Calculated properties

PBE+D3(BJ) run on ordered CuIn₀.₂₅Ga₀.₂₅Al₀.₅O₂ (P2/m) (remark: doubtful: it includes the strain energy of another functional's geometry) finished: formation energy referenced to the Pnnm phases of Cu₂InAlO₄ and Cu₂GaAlO₄ = 16.15 meV per atom